Computed values

Calculations on PtAl2 (Fm-3m) (fluorite-type structure, in shear on (111) along [1-10], other stresses relaxed) with r²SCAN (remark: past the first instability in r2SCAN) yield a shortest Al–Al bond length at peak stress among bonds present in the unstrained crystal of 2.81 Å, a max. Al-Al interatomic distance at max. stress (zero-strain neighbor list) of 3.28 Å, a smallest platinum–aluminum separation at maximum stress between atoms that were neighbours at zero strain of 2.54 Å and a length of the longest original Pt–Al bond at the stress maximum of 2.58 Å. With r2SCAN+rVV10//rev-vdW-DF2, we obtain for the reaction Ir(C2H4)2(acac)* → Ir(C2H4)(acac)* + C2H4* on Ir(211) precovered with 2.2 B per nm² (1.82 nm² cell, acac: acetylacetonate) (remark: the same calculation in rev-vdW-DF2 missed its lab check on clean surfaces' barriers; DFT didn't follow the whole path) an apparent activation barrier, referenced to the gas-phase reactant of -3.41 eV. With PBEsol on HSE06 geometries, we obtain for the tantalum–gallium complex (Ta_{Zr}–Ga_{Zr}) in monoclinic ZrO2 (charge -1, spin 1/2, about C1 symmetry, nucleus: Ta with 7 O at 2.02 to 2.22 Å, part of the defect and with the most spin) (remark: transition-metal guests' couplings missed their lab check; the orbital term is left out, and may be large; the isotropic part lacks core polarization) a ¹⁸¹Ta anisotropic hyperfine parameter b (A∥ = a + 2b) of 56.3 MHz. Calculations on interstitial Cr in Mo3Si (Pm-3n) with r²SCAN (remark: not checked against measurements) yield an E_sol(Cr) vs. bulk Cr of 6.21 eV. Calculations on niobium diffusion via vacancies in RuSi (Pm-3m) (on Si's site, paired with a vacancy of Si, rich limits set by the pure elements or spontaneous vacancies, ignoring other compounds) with RPBE on r2SCAN geometries (remark: the same calculation in r2SCAN missed its lab check; may not be converged with the cell's size; diffusion in real samples may be far faster) yield a Ru-rich activation energy for diffusion via equilibrium vacancies of 3.39 eV and a Si-rich activation energy for diffusion via equilibrium vacancies of 3.86 eV. Calculations on an O atom (bonded to 2 In and 1 Ga; 3.44 Å from the defect) at an O vacancy (charge +2; the missing O was bonded to 1 In, 1 Ga and 1 Zn; nearest metals Ga at 2.2 Å, In at 2.5 Å, Zn at 2.6 Å, In at 3.1 Å and Ga at 3.5 Å) in amorphous In-Ga-Zn oxide (In:Ga:Zn = 3:2:1) with r²SCAN (remark: not checked against measurements; a learned potential made the glass; without the cell's charged background, about 0.2 eV higher per unit of positive charge; with the core hole its sign may differ) yield an initial-state O 1s core-level shift (CLS) from the mean O binding energy in the defect-free film of 0.53 eV and an initial-state contribution to the O 1s binding energy shift, referenced to the same atom with no defect present of 0.18 eV. Calculations on the magnesium–lanthanum complex (Mg_{Al}–La_{Al}) in α-Al2O3 (charge 0, spin 1/2, about C1 symmetry, nucleus: O with 4 Al at 1.85 to 1.98 Å, 2.58 Å from the atom with the most spin) with HSE06 yield a p-orbital spin population in the atom's PAW sphere of 0.018 electrons. With PBEsol on HSE06 geometries, we obtain for the sodium–nitrogen complex (Na_{i}–N_{O}) in low quartz (SiO2) (charge +1, spin 1/2, about C1 symmetry, nucleus: Si with 3 O at 1.60 to 1.61 Å and 1 N at 1.73 Å, 1.73 Å from the atom with the most spin) a Voronoi atomic spin population ρ of 0.005 electrons. With HSE06 ΔSCF on r2SCAN geometries, we obtain for the sulfur–carbon complex (S_{P}–C_{P}) in InP (charge 0, atom: In with 1 C at 2.21 Å, 2 P at 2.58 Å and 1 S at 2.75 Å, 2.2 Å from the defect) (remark: such values missed their lab check, which had only other elements; one k-point can split like atoms by about 0.3 eV) an EB(In 3d) − EB(In 3d, perfect crystal) of 0.09 eV. Calculations on an O atom (bonded to 3 In and 1 Ga; 2.76 Å from the defect) at an O vacancy (charge 0; the missing O was bonded to 2 In and 2 Ga; nearest metals Ga at 1.5 Å, Ga at 1.7 Å, In at 2.5 Å, In at 2.7 Å and In at 3.6 Å) in amorphous InGaO_x (In/Ga = 3/1) with r²SCAN (remark: such values missed their lab check; a learned potential made the glass) yield a nuclear quadrupole coupling constant C_Q of ¹⁷O of 1.55 MHz and a η (EFG) of 0.86. Calculations on the tantalum–aluminum complex (Ta_{Hf}–Al_{Hf}) in o-HfO2 (Pca21) (charge -1, spin 1/2, about C1 symmetry, nucleus: Ta with 7 O at 1.97 to 2.33 Å, part of the defect and with the most spin) with PBEsol on HSE06 geometries (remark: the electron may be partly the host's own) yield a Voronoi atomic spin population ρ of 0.604 electrons. Calculations on the reaction AsH3(g) → AsH2* + H* (dissociative adsorption; AsH2 goes to the Ge atom and H to the Sn atom) at the two atoms of one dimer (bare Ge and bare Sn) on otherwise H-covered Ge(001)-2×1 (2.56 nm² cell) with transition-state theory on HSE06-D3(BJ)//r2SCAN+rVV10 with a ωB97M-V cluster correction (remark: r2SCAN+rVV10 missed its lab check on barriers; a lower path may exist) yield a log10 of the number of barrier crossings per second per free site from the gas at 1 Torr, 300 °C of -0.7, a log10 of the number of barrier crossings per second per free site from the gas at 1 Torr, 400 °C of -0.2, a log10 of the number of barrier crossings per second per free site from the gas at 1 Torr, 500 °C of 0.1, a log10 of the rate coefficient in s⁻¹ for crossing the barrier out of the adsorbed state at 300 °C of 2.7, a log10 of the rate coefficient in s⁻¹ for crossing the barrier out of the adsorbed state at 400 °C of 4.1 and a log10 of the rate coefficient in s⁻¹ for crossing the barrier out of the adsorbed state at 500 °C of 5.2. Calculations on the yttrium–yttrium complex (Y_{Ge}–Y_{Ge}) in quartz-type GeO2 (charge 0, atom: Y with 6 O at 2.10 to 2.85 Å, part of the defect) with HSE06 ΔSCF on r2SCAN geometries (remark: such values missed their lab check, which had only other elements) yield a ΔEB(Y 3d) relative to Y_Ge (q = -1) of 1.24 eV. With HSE06 ΔSCF on r2SCAN+rVV10 geometries, we obtain for a C atom (bonded to H and 2 C; one of 3 alike) of intact adsorbed pyridine on fluorinated anatase TiO2(101) bearing F at 5.2 terminal and 5.2 bridging sites per nm² (coverage 0.86 per nm²) (remark: not checked against measurements) a core-level C 1s binding-energy shift relative to C bonded to H and 2 C in gaseous pyridine, a mean over 3 such atoms of 0.78 eV. With HSE06+D3(BJ), we obtain for an O dangling bond (backed by one Si) with added H near the interface of amorphous SiO2 on monolayer MoS2 (2.4 Å into the amorphous SiO2 from interface 2) (remark: one site in one model; a lower structure may be missing; this method missed its lab check) a passivation energy with atoms taken from or released to H2 molecules, EF at mid-gap of 1L MoS2 (negative exothermic) of -2.73 eV. With r2SCAN+rVV10, we obtain for W(100) slab, initially bare, with F surface coverage of 7.5 atoms per square nanometre (0.80 nm² cell) (remark: from a provisional projection; r2SCAN+rVV10's magnetism here may be an artefact) a mean ICOHP per F–W bond, added F with 1 W neighbours of -6.34 eV and an average covalent bond order ICOBI between F and W for newly added F bonded to 1 W of 0.72. With harmonic transition-state theory on RPBE//rev-vdW-DF2, we obtain for the reaction Rh(acac)3* → Rh(CH3C(O)CHC(CH2)O)(acac)2* + H* on Rh(111) precovered with 11.4 Al per nm² (1.57 nm² cell, acac: acetylacetonate) (remark: the layer has a lower arrangement that the search missed; the surface itself rearranges; the search may have missed a lower arrangement of the layer; may be too fast, as any rise to the separated fragments isn't counted) a log10 of the reaction probability per incident gas molecule at 300 °C of -13.9. With rev-vdW-DF2, we obtain for the reaction Ni(dmap)2(g) + Si2H6(g) → NiSi2(s) + Hdmap(g) + CH3N(CH3)CH2C(CH3)O(g) + 3 H2(g) (Hdmap: 1-dimethylamino-2-propanol, dmap: 1-dimethylamino-2-propoxide) (remark: this method missed its lab check, putting depositions too far uphill) a reaction energy from total electronic energies of -1.43 eV, a reaction free energy at 200 °C with each gas at 1 bar of -3.69 eV, a reaction free energy at 300 °C with each gas at 1 bar of -4.12 eV and a reaction free energy at 400 °C with each gas at 1 bar of -4.55 eV. With HSE06, we obtain for silver incorporated on the silicon sublattice (Ag_{Si}) in zinc-blende Si0.5Ge0.5 (F-43m) (an ordered alloy, net spin 2 μB at charge -1 and 1 μB at charge -2) (remark: the spin is unsure; from an extrapolated curve; such barriers missed their lab check, and real ones can be far lower) a classical thermal barrier for electron capture from the 1D configuration-coordinate model, starting charge state -1 of 0.03 eV and a classical barrier to hole trapping by the defect in charge state -2, from configuration-coordinate curves of 1.45 eV. With HSE06, we obtain for B on Al's site next to Y on Al's site in wurtzite AlN (P63mc) (charge +1, spin 1/2, about Cs symmetry, nucleus: Al with 4 N at 1.87 to 1.94 Å, 1.94 Å from the atom with the most spin) (remark: the isotropic part lacks core polarization) an a_iso(²⁷Al) of -22.9 MHz and a ²⁷Al dipolar hyperfine coupling b (A∥ = a_iso + 2b) of 0.90 MHz. Calculations on Sc migration by the vacancy mechanism in ZrC (Fm-3m) (on Zr's site, paired with a vacancy of Zr) with r²SCAN yield a Q_Bader(Sc), lowest-energy state of 1.69 e, a m_Sc, lowest-energy state of 0 μB, a defect relaxation volume in the ground state of 2.4 Å^3 and a nearest scandium-carbon separation in the lowest-energy state of 2.28 Å. Calculations on an In atom (bonded to 5 O; 2.86 Å from the defect) at an O vacancy (charge +2; the missing O was bonded to 2 In and 1 Ga; nearest metals Ga at 2.3 Å, In at 2.5 Å, Zn at 2.6 Å, In at 2.9 Å and Zn at 3.2 Å) in non-crystalline InGaZnO4 formed by cooling at 3 kelvin per picosecond with HSE06 on r2SCAN geometries (remark: such values missed their lab check, which had only other elements; a learned potential made the glass; includes a lasting rearrangement of the glass; the sign means little, as η is near 1) yield a ¹¹⁵In quadrupole coupling C_Q (eQV_zz/h) of -111 MHz. With r²SCAN, we obtain for amorphous indium yttrium oxide (In:Y = 5:1 in atomic ratio) with interstitial hydrogen (remark: a learned potential made the glass; probably too shallow; leaves out levels buried in the valence band) a standard deviation over sites of the occupied Kohn-Sham level of H, charge -1 of 0.14 eV. With HSE06 on r2SCAN geometries, we obtain for an O atom (bonded to 2 Ga and 1 Zn at 1.86 to 2.01 Å) in amorphous GaZnO_x (Ga/Zn = 1/1) (defect-free, quenched sample 3) (remark: such values missed their lab check; a learned potential made the glass) a nuclear quadrupole coupling constant C_Q of ¹⁷O of -5.12 MHz.